Fe4Pd2Pt3 intermetallic in Fmm2, no. 42 / HSE06 (remark: doubtful: the cells may differ in a second way, such as a distortion that only some of them made, so their differences needn't come from the stated change) / largest local magnetic moment (spin contribution) 3.545 Bohr magnetons
ScInCS in P2/m / r²SCAN / mean density of states in a window of roughly ±0.4 eV centred on EF 0.162 states/eV per atom / enthalpy of mixing ΔH_mix from the R-3m end members Sc2CS and In2CS 25.13 meV atom⁻¹
InGaSb2 in Pmc21 / HSE06 / calculated band gap 0.37 eV [observed: Ga0.5In0.5Sb (alloy, F-43m): band gap = 0.43 eV]
NbW3Mo6 intermetallic in P21/m, no. 11, (010) surface, 4.4 Å film / HSE12s / mean density of states in a window of roughly ±0.2 eV centred on EF 0.894 states/eV per atom
barium copper indium sulfide (BaCu2InS4) in I-42m, no. 121 / MACE-MPA-0 (machine-learned potential) / volume per atom 23.2 Å^3/atom
lead mercury telluride (Pb7HgTe8) in Pmmm, no. 47 / r²SCAN / a-axis length 4.582 Å / lattice parameter b 6.520 Å / lattice parameter c 18.26 Å
Sc3Ru2Pt in P4/mmm / MACE-MPA-0 (machine-learned potential) / minimum optical phonon frequency ω_min at the Γ point (imaginary modes negative) 84.92 cm⁻¹
NiAs-type SnCu, arsenic-for-copper substitution (As_Cu), 25% As / optB86b-vdW / mean density of states in a window of roughly ±0.4 eV centred on EF 0.410 states/eV per atom